Computed values

Compound & Space group & Case & Functional & Remark & Result \\
\hline
InAs & F-43m & in tension along [221], other stresses relaxed & r²SCAN & - & transverse strain (along [1-10], at 15% tensile strain) -0.2 %; transverse strain (along [1-10], at 17.5% tensile strain) -0.1 %; transverse strain (along [1-10], at 20% tensile strain) 0.1 %; transverse strain (along [1-10], at 22.5% tensile strain) 0.3 %; transverse strain (along [1-10], at 25% tensile strain) 0.2 % \\
bare Cu(100) slab & - & N atom (bonded to 2 C and Hf, and to Cu of the surface; one of 3 alike) of intact adsorbed HfCp(NMe2)3, surface concentration Γ = 0.99 nm⁻² & RPBE ΔSCF on r2SCAN+rVV10 geometries & its lab check passed, but had no case like this & core-level N 1s binding energy (from the Fermi level, calibrated to one measured line) 398.78 eV \\
ferroelectric lithium metaniobate & - & Pd interstitial & r2SCAN with HSE06 band edges & a lower state may be missing; an unsure finite-size correction; a charge may not be stable; the guest may have taken a host atom's site; such peaks were too low in GaN & emission peak if radiative (electron capture at charge +4) 1.47 eV \\
a-In-Zn-O (cation ratio In:Zn = 1:2) & - & O atom (bonded to 2 In and 1 Zn; to 2 In and 2 Zn without the defect; 3.07 Å from the defect) at an O vacancy (charge 0; the missing O was bonded to 2 In and 2 Zn; nearest metals In at 1.5 Å, Zn at 1.9 Å, Zn at 2.4 Å, In at 2.5 Å and Zn at 2.9 Å) & r²SCAN & not checked against measurements; a learned potential made the glass; includes a lasting rearrangement of the glass; with the core hole its sign may differ & initial-state O 1s binding-energy shift (relative to its element's mean in the defect-free film) 0.18 eV; initial-state O 1s binding-energy shift (relative to the same atom without the defect) -0.25 eV \\
cubic elemental tantalum & Im-3m, cubic & Ta-site Mo impurity at the edge dislocation (b = 1/2⟨111⟩), b = 1/2⟨111⟩, line direction ⟨112⟩, slip plane (110), defect spacing of 8.0 Å along the line & GGA-PBEsol & the same calculation in r2SCAN missed its lab check & binding energy to the dislocation (positive if they attract) 0.11 eV \\
carbon interstitial near the interface of nitrided SiO2 on polar 4H-SiC surfaces & - & 5.6 Å into the amorphous SiO2 from interface 2, the C face, (000-1), of 4H-SiC against nitrided SiO2, bonded to 2 O + 1 Si at charge +2, bonded to 1 O + 2 Si at charge -2 & HSE & one site in one model; includes a wider rearrangement of the stack; not converged with the cell's size; this method missed its lab check; includes rebonding & mass-weighted displacement ΔQ between the charge states (+2/0) 16.4 amu^½ Å \\
gaseous GaCl2(NH3) & - & name: amminedichlorogallium & G0W0@ωB97X-D3(BJ)//ωB97X-D3(BJ) & not checked against measurements & binding energy of occupied level 13 (counted from the highest, with levels of like energy grouped) 23.9 eV; binding energy of occupied level 14 (counted from the highest, with levels of like energy grouped) 24.3 eV; binding energy of occupied level 15 (counted from the highest, with levels of like energy grouped) 26.5 eV; binding energy of occupied level 16 (counted from the highest, with levels of like energy grouped) 26.6 eV; binding energy of occupied level 17 (counted from the highest, with levels of like energy grouped) 30.1 eV \\
0.25 ML O(hcp)/Ru(0001)-(2×2) & - & C atom (bonded to 3 C and N; one of 2 alike) of intact adsorbed Mo(NtBu)2(NMe2)2, surface concentration Γ = 0.57 nm⁻² & RPBE ΔSCF on r2SCAN+rVV10 geometries & its lab check passed, but had no case like this & core-level C 1s binding energy (from the Fermi level, calibrated to one measured line) 285.72 eV \\
protonolysis reaction W(NH2)3F3(g) + NH3(g) → W(NH2)4F2(g) + HF(g) & - & - & CCSD(T)//ωB97X-D3(BJ) & the same calculation in ωB97M-V missed its lab check on activation energies; its basis overbinds saddles with such heavy atoms, so the barrier is probably too low & activation enthalpy at 298 K (from separated reactants, singlet path) 84.6 kJ/mol \\
prereactive complex of the gas-phase abstraction Zr(N(CH3)2)4 + OH → Zr(CH3NCH2)(N(CH3)2)3 + H2O & - & doublet spin state & ωB97M-V//ωB97X-D3(BJ) & not checked against measurements & enthalpy at 298 K relative to the separated reactants -234.9 kJ/mol \\
α-aluminum(III) oxide & - & pair made of a substitutional Ca impurity at the Al site and a Cu interstitial, charge -1, spin 1/2, about C3 symmetry, nucleus: O with 3 Al at 1.78 to 1.85 Å and 1 Ca at 2.47 Å, 1.78 Å from the atom with the most spin, mean of 3 alike & DD-PBE0 on HSE06 geometries & this charge is never the stable one & isotropic ¹⁷O hyperfine coupling a -37.1 MHz; axial ¹⁷O hyperfine coupling b (A∥ = a + 2b) -3.54 MHz; quadrupole coupling eQVzz/h of ¹⁷O 2.99 MHz; net spin on the atom (in its Voronoi cell) 0.023 electrons \\
bare AlN(10-10) surface & - & C atom (bonded to H and 2 C; one of 3 alike) of adsorbed RuCp2 (with a ligand detached from its metal), surface concentration Γ = 1.08 nm⁻² & r2SCAN+rVV10 & partly dissociated, with a bond stretched by over 18% & bond length C-H 1.08 Å; shortest bond length C-C 1.40 Å; longest bond length C-C 1.44 Å; height above the adsorbate-free surface's top heavy atom 2.8 Å \\